Simulation summary

| compound | space group | functional | result |
|---|---|---|---|
| Sc5Te6 | C2/m | r²SCAN+rVV10 | mean Bader basin volume (Sc) 12.2 Å³; mean Bader basin volume (Te) 39.1 Å³ |
| Mg<sub>6</sub>RhGa<sub>12</sub> | R-3 | r2SCAN | states at the Fermi level 0.31 per eV per atom |
| MgCu<sub>2</sub>P<sub>4</sub> | Fddd | r2SCAN | field gradient Vzz (Mg) 1.66 ×10²¹ V/m²; field gradient's asymmetry (Mg) 0.11; quadrupole coupling size (Mg) 7.97 MHz; highest NQR line (Mg) 2.38 MHz; field gradient Vzz (Cu) 2.61 ×10²¹ V/m²; field gradient's asymmetry (Cu) 0.05 |
| HfPt<sub>12</sub>In<sub>3</sub> | P4/mmm | r2SCAN | states at the Fermi level per eV per atom of its element (Hf 5d) 0.18; states at the Fermi level per eV per atom of its element (Pt 5d) 0.75; states at the Fermi level per eV per atom of its element (In 5s) 0.11; states at the Fermi level per eV per atom of its element (In 5p) 0.097 |